DFT results

- entrance-channel complex of the gas-phase RuCl2(CO)3 + HI → RuClI(CO)3 + HCl protolysis, S = 0: ωB97X-D3(BJ) distance between the Ru and Cl atoms whose bond is broken in the reaction 2.38 Å, Mayer bond order of the Ru–Cl bond broken in the reaction 0.83, distance between the H and I atoms whose bond is broken in the reaction 1.62 Å, Mayer bond order of the H–I bond broken in the reaction 0.93, d(Ru–I) for the bond formed by the reaction 2.72 Å, Mayer bond order of the new Ru–I bond made by the reaction 0.56
- ligand redistribution RuCl2(CO)3(g) + Zn(C2H5)2(g) → Ru(C2H5)Cl(CO)3(g) + Zn(C2H5)Cl(g): ωB97X-D3(BJ) reacting Ru-Cl bond length in reactant 1 2.31 Å, Mayer's bond order for the reacting ruthenium-chlorine bond in the first-listed reactant 0.95, net charge on the Ru atom in reactant 1 by Hirshfeld partitioning 0.39 e, R_Zn–C (reacting bond in reactant 2) 1.96 Å, Mayer bond index for the Zn-C bond that reacts in the second reactant 0.97, zinc partial charge in reactant 2 (Hirshfeld scheme) 0.48 e